crystal & space group & system & functional & remark & result \\
\hline
Ti$_{6}$Ga$_{2}$C & P4/mmm, No. 123 & neutral V$_{Ti}$ defect (12-fold site), 36-atom supercell & HSE06 & - & electronic DOS in a window of about ±0.4 eV centered on the Fermi energy 0.628 states/eV per atom \\
ordered Sr$_{0.75}$Ca$_{0.25}$Al$_{2}$ & P3m1, No. 156 & - & r2SCAN+SOC & - & electronic DOS in a window of about ±0.4 eV centered on the Fermi energy 0.451 states/eV per atom \\
TiGa$_{3}$O$_{6}$ & R3, No. 146 & - & PBEsol & - & electronic DOS in a window of about ±0.4 eV centered on the Fermi energy 0.348 states/eV per atom; spin polarization ratio near the Fermi energy 88.75 %; maximum local spin moment 0.593 μ_B; enthalpy of mixing ΔH$_{mix}$ from the R$\bar{3}$c end members Ga$_{2}$O$_{3}$ and Ti$_{2}$O$_{3}$ 77.40 meV per atom \\
HfNb$_{2}$Se$_{6}$ & - & isolated sheet & vdW-DF3-opt2 & - & electronic DOS in a window of about ±0.4 eV centered on the Fermi energy 0.527 states/eV per atom \\
NbAuAl & P6$_{3}$/mmc, No. 194 & neutral V$_{Au}$ defect, 36-atom supercell & PBEsol & - & electronic DOS in a window of about ±0.4 eV centered on the Fermi energy 0.761 states/eV per atom \\
Mg$_{3}$Si$_{2}$ & P4$_{3}$2$_{1}$2, No. 96 & - & PBEsol & - & electronic DOS in a window of about ±0.4 eV centered on the Fermi energy 0.323 states/eV per atom \\
Hf5NbN6 & R32 & Sn substituting for Hf (site 2 of 2), 20% Sn & WC & - & electronic DOS in a window of about ±0.4 eV centered on the Fermi energy 0.279 states/eV per atom \\
PdPtCo$_{2}$Ge$_{2}$ & P4mm, No. 99 & neutral Co$_{Pt}$ defect, 24-atom supercell & HSE06 & doubtful: the cells may be in different spin or electronic states, so their differences needn't come from the stated change & electronic DOS in a window of about ±0.4 eV centered on the Fermi energy 0.274 states/eV per atom; spin polarization ratio near the Fermi energy 1.65 %; total spin magnetic moment of the cell 11.01 μ_B; maximum local spin moment 2.014 μ_B \\
ScPtPdNi & Pmmm, No. 47 & Au$_{Pd}$ defect, 1 in every 8 substituted & PBEsol & - & electronic DOS in a window of about ±0.4 eV centered on the Fermi energy 0.839 states/eV per atom; spin polarization ratio near the Fermi energy -13.47 %; total spin magnetic moment of the cell 1.897 μ_B; maximum local spin moment 0.202 μ_B \\
Ti$_{2}$SnN & P6$_{3}$/mmc, No. 194 & Pb$_{Sn}$ defect, 1 in every 8 substituted & OFR2 & - & electronic DOS in a window of about ±0.4 eV centered on the Fermi energy 0.642 states/eV per atom \\
Y$_{2}$Pt$_{2}$Pd$_{4}$B & I4/mmm, No. 139 & Ti$_{Y}$ defect, doped with 25% titanium & r2SCAN+SOC & - & electronic DOS in a window of about ±0.4 eV centered on the Fermi energy 0.427 states/eV per atom; total spin magnetic moment of the cell 1.532 μ_B; maximum local spin moment 1.021 μ_B; highest atom-resolved orbital moment m$_{L}$ in absolute value 0.014 μ_B \\
CaY8 & I4/mmm & - & HSEsol & - & electronic DOS in a window of about ±0.4 eV centered on the Fermi energy 1.451 states/eV per atom \\
Ca3Au4Zn2In2 & P-3m1 & neutral In-on-Zn antisite, 33-atom cell & r2SCAN+SOC & - & electronic DOS in a window of about ±0.4 eV centered on the Fermi energy 0.465 states/eV per atom \\
RuCo$_{2}$AlC & P4/mmm, No. 123 & Ge$_{C}$ defect, doped with 25% germanium & LDA & - & electronic DOS in a window of about ±0.4 eV centered on the Fermi energy 0.890 states/eV per atom; spin polarization ratio near the Fermi energy -10.77 %; total spin magnetic moment of the cell 2.389 μ_B; maximum local spin moment 0.491 μ_B \\
4H-NbSe$_{2}$ & P$\bar{6}$m2, No. 187 & Bi$_{Se}$ defect (site 4 of 4), 1 in every 24 substituted & BEEF-vdW & doubtful: the average over energy may be far from the value at the Fermi level itself, and can even change the other way & electronic DOS in a window of about ±0.4 eV centered on the Fermi energy 0.764 states/eV per atom \\
WNi3Ru & Cm & - & PBEsol & - & electronic DOS in a window of about ±0.4 eV centered on the Fermi energy 1.216 states/eV per atom; enthalpy of mixing ΔH$_{mix}$ from the I4/m end members WNi$_{4}$ and WRu$_{4}$ 59.12 meV per atom \\
Sc$_{3}$Ir$_{2}$Ga$_{3}$ & P31m, No. 157 & Lu$_{Sc}$ defect, 1 in every 9 substituted & HSE06 & - & electronic DOS in a window of about ±0.4 eV centered on the Fermi energy 0.481 states/eV per atom \\
Zr$_{2}$PdGe$_{2}$ & C2/m, No. 12 & Sn$_{Ge}$ defect (next to 1 Ge, 3 Pd and 5 Zr), 1 in every 12 substituted & r2SCAN+D3(BJ)-ATM & - & electronic DOS in a window of about ±0.4 eV centered on the Fermi energy 0.473 states/eV per atom \\
SnS & Amm2, No. 38 & - & rVV10 & - & electronic DOS in a window of about ±0.4 eV centered on the Fermi energy 0.062 states/eV per atom \\
Ba$_{3}$FeTaNbO$_{9}$ & P3m1, No. 156 & - & AM05 & - & electronic DOS in a window of about ±0.4 eV centered on the Fermi energy 0.188 states/eV per atom; spin polarization ratio near the Fermi energy -99.68 %; maximum local spin moment 3.642 μ_B \\
Zr$_{2}$CoNiSb$_{2}$ & I$\bar{4}$2d, No. 122 & - & r2SCAN & - & electronic DOS in a window of about ±0.4 eV centered on the Fermi energy 0.455 states/eV per atom \\
Nb3WRh4Ni8 & I4/mmm & - & PBEsol & - & electronic DOS in a window of about ±0.4 eV centered on the Fermi energy 0.824 states/eV per atom; Voigt–Reuss–Hill shear modulus 114.3 GPa; VRH-averaged elastic modulus E 298.4 GPa; maximum zone-centre phonon frequency ω$_{max}$ of the modelled cell 261.4 1/cm; enthalpy of mixing ΔH$_{mix}$ from the P4/mmm end members WRhNi$_{2}$ and NbRhNi$_{2}$ 3.467 meV per atom; ν$_{H}$ 0.305 \\
TiRh$_{2}$Al$_{8}$ & Immm, No. 71 & Co$_{Rh}$ defect, 1 in every 6 substituted & PBEsol & - & electronic DOS in a window of about ±0.4 eV centered on the Fermi energy 0.382 states/eV per atom \\
Sc3Pd12Sb & P4/mmm & - & r2SCAN+D3(BJ)-ATM & - & electronic DOS in a window of about ±0.4 eV centered on the Fermi energy 0.488 states/eV per atom \\
Mg$_{3}$Ag$_{12}$Al & P4/mmm, No. 123 & neutral V$_{Mg}$ defect (site 2 of 2), 32-atom supercell & HSE06 & - & electronic DOS in a window of about ±0.4 eV centered on the Fermi energy 0.250 states/eV per atom \\
Cs2HgF6 & Fm-3m & - & PBEsol & - & electronic DOS in a window of about ±0.4 eV centered on the Fermi energy 0.608 states/eV per atom \\
Pt$_{2}$Al$_{3}$ & P$\bar{3}$m1, No. 164 & substitutional vanadium on the Al site (11-fold site), 1 in every 27 substituted & LDA & - & electronic DOS in a window of about ±0.4 eV centered on the Fermi energy 0.257 states/eV per atom; spin polarization ratio near the Fermi energy 18.05 %; total spin magnetic moment of the cell 1.166 μ_B; maximum local spin moment 1.098 μ_B \\
CaScCu$_{2}$Ge$_{2}$ & P$\bar{3}$m1, No. 164 & - & r2SCAN & - & electronic DOS in a window of about ±0.4 eV centered on the Fermi energy 0.343 states/eV per atom \\
CeNi$_{9}$Si$_{2}$ & I4$_{1}$/amd, No. 141 & neutral Ni$_{Si}$ defect, 24-atom supercell & HSE06 & - & electronic DOS in a window of about ±0.4 eV centered on the Fermi energy 0.574 states/eV per atom \\
Ti$_{3}$Sn & Pm$\bar{3}$n, No. 223 & - & HSE06 & - & electronic DOS in a window of about ±0.4 eV centered on the Fermi energy 1.173 states/eV per atom \\
HfCoSi & P4/nmm & Cu substituting for Co, 1 in 8 & PBEsol & - & electronic DOS in a window of about ±0.4 eV centered on the Fermi energy 0.659 states/eV per atom \\
Ta2Mo13 & P-1 & neutral Ta-on-Mo antisite (site 1 of 7), 30-atom cell & HSE06 & - & electronic DOS in a window of about ±0.4 eV centered on the Fermi energy 0.396 states/eV per atom \\